Calculated properties

SevenNet-l3i5 (machine-learned potential) predicts that Cd8 S3 Se4 Te1 (space group Cm, No. 8) has a formation energy per atom of -0.6 eV atom⁻¹.
HSEsol gives Au3Sn4 (space group C2/m) a calculated band-gap energy of 0.0 eV.
DFT-PBEsol gives the (11-20) surface of Ti3AgS6 (space group R-3) (8.8 Å film) an electron work function of 5.4 eV.
PET-OMat-S+D3(BJ) (machine-learned potential) gives Br1 Cl4 Cs2 Hf1 I1 (space group I4mm, No. 107) a G_Hill of 5.90 GPa, a VRH-averaged elastic modulus E of 15.19 GPa, a C11 of 20.71 GPa, a C12 of 6.65 GPa, a C13 of 9.70 GPa and a C33 of 14.46 GPa.